Calculated properties

trigonal cesium antimony chloride in P321, neutral O_i, vs. pure elements, 28 atoms/cell by revTPSS (remark: doubtful: it includes the strain energy of another functional's geometry) -> E_form 0.58 eV
InGaAl2O6 in R3, neutral In_Ga, vs. pure elements, 40 atoms/cell by DFT (PBE) (remark: doubtful: it includes the strain energy of another functional's geometry) -> E_form 1.48 eV
TaWMoP3 in P3m1, neutral V_W, vs. pure elements, 24 atoms/cell by DFT (PBE) (remark: doubtful: it includes the strain energy of another functional's geometry) -> E_form 1.79 eV
Ba2OI2 in Ibam, neutral Li interstitial, 30-atom cell, from the pure elements by PBE+D3 (remark: doubtful: it includes the strain energy of another functional's geometry) -> E_form 1.78 eV
cubic Laves phase NbCr2, neutral V_Nb, in the niobium-rich limit, using a cell of 24 atoms by PET-OMat-S (machine-learned potential) -> E_form 4.10 eV
PbSnO2 in P4mm, neutral V_Pb, vs. pure elements, 32 atoms/cell by DFT (LDA) (remark: doubtful: it includes the strain energy of another functional's geometry) -> E_form 3.19 eV
zinc silicon nitride (ZnSiN2) in P3m1, neutral Si_i, -0.75% biaxial epitaxial strain on (0001) (ordered-phase indexing), 36-atom simulation cell, elemental phases as reference by DFT (LDA) (remark: doubtful: it includes the strain energy of another functional's geometry) -> E_form 3.50 eV
stage-1 LiC6, neutral O_i, in the lithium-rich limit, using a cell of 42 atoms by DFT (r2SCAN) -> E_form -0.22 eV
TiCo4Al in F-43m, neutral Al vacancy, 24-atom cell, from the pure elements by DFT (PBEsol) (remark: doubtful: the cells may be in different spin or electronic states, so their differences needn't come from the stated change) -> E_form 3.29 eV
Hf2PtNiGe2 in P-4m2, neutral V_Ni, vs. pure elements, 24 atoms/cell by DFT (r2SCAN) -> E_form 1.95 eV
TiZrN2 in P4/mmm, neutral V_N (next to 2 Ti and 4 Zr), vs. pure elements, 32 atoms/cell by DFT (LDA) (remark: doubtful: it includes the strain energy of another functional's geometry) -> E_form 4.08 eV
CaAg in Cmcm, neutral V_Ag, in the calcium-rich limit, using a cell of 24 atoms by MACE-MPA-0 (machine-learned potential) -> E_form 0.15 eV
LaOs4As12 in Im-3, neutral As vacancy, 34-atom cell, from the pure elements by DFT (PBE) -> E_form 2.86 eV
RuIr in P4/mmm, neutral Ir_Ru, in the iridium-rich limit, using a cell of 32 atoms by MACE-MPA-0 (machine-learned potential) -> E_form -0.10 eV
In3P2As in P3m1, neutral As_In (next to 3 As and 1 P), vs. pure elements, 24 atoms/cell by DFT (PBE) (remark: doubtful: it includes the strain energy of another functional's geometry) -> E_form 1.60 eV
Zn5S3Se2 in Cm, neutral V_Se (site 2 of 2), vs. pure elements, 30 atoms/cell by DFT (PBE) -> E_form 3.24 eV
Na4SnO3 in P1, neutral O vacancy (site 2 of 3), 32-atom cell, from the pure elements by MACE-MPA-0 (machine-learned potential) -> E_form 4.04 eV
TaNbN2 in Pmma, neutral N interstitial, 32-atom cell, from the pure elements by DFT (r2SCAN) (remark: doubtful: it includes the strain energy of another functional's geometry) -> E_form 4.10 eV
inverse perovskite LiSrH3 in Pm-3m, neutral H vacancy, 40-atom cell, from the pure elements by PET-OMat-S (machine-learned potential) -> E_form 1.18 eV
CaCdF4 in R-3m, neutral Cd_Ca, vs. pure elements, 24 atoms/cell by SevenNet-l3i5 (machine-learned potential) -> E_form 5.24 eV
MgCd3Zn2O6 in P3m1, neutral Cd_Mg, vs. pure elements, 48 atoms/cell by SevenNet-l3i5 (machine-learned potential) -> E_form 3.12 eV
ZrSi2 in Fddd, neutral Zr vacancy, 36-atom cell, Si-rich by PET-OMat-S (machine-learned potential) -> E_form 2.69 eV
HfTiGe2Te8 in Cm, neutral V_Ge (next to 3 Te and 1 Ti), vs. pure elements, 36 atoms/cell by SevenNet-0 (machine-learned potential) (remark: doubtful: it includes the strain energy of another functional's geometry) -> E_form 0.54 eV
In2GaAl5N8 in P3m1, neutral N vacancy (site 7 of 8), 48-atom cell, from the pure elements by PET-OMat-S (machine-learned potential) -> E_form 4.56 eV
SnGe15 in P3m1, neutral V_Ge (site 1 of 15), in the tin-rich limit, using a cell of 48 atoms by DFT (PBEsol) (remark: doubtful) -> E_form 2.02 eV
WMoS3Se in P3m1, neutral V_W, vs. pure elements, 24 atoms/cell by DFT (PBE) (remark: doubtful: it includes the strain energy of another functional's geometry) -> E_form 6.10 eV
Ga3PAs2 in Imm2, neutral P_i, vs. pure elements, 30 atoms/cell by PBEsol+D3(BJ) (remark: doubtful: it includes the strain energy of another functional's geometry) -> E_form 2.91 eV
HfZr3O8 in Amm2, neutral Zr_i, vs. pure elements, 24 atoms/cell by DFT (PBE) (remark: doubtful) -> E_form 3.48 eV
TiPtS4 in P-3m1, neutral Pt-on-Ti antisite, 24-atom cell, from the pure elements by PET-OMAD-S (machine-learned potential) (remark: doubtful: it includes the strain energy of another functional's geometry) -> E_form 3.30 eV
SnSSe in P3m1, neutral V_Se (site 1 of 4), vs. pure elements, 36 atoms/cell by PBE+D3 (remark: doubtful: it includes the strain energy of another functional's geometry) -> E_form 1.19 eV
Bi3SbTe6, neutral V_Te (site 1 of 6) in a sheet, vs. pure elements, 20 atoms/cell by PET-MAD-S 1.6+D3(BJ) (machine-learned potential) -> E_form 1.53 eV
HfTaNb2C4 in P4mm, neutral Hf_Ta, vs. pure elements, 32 atoms/cell by DFT (PBEsol) -> E_form -0.75 eV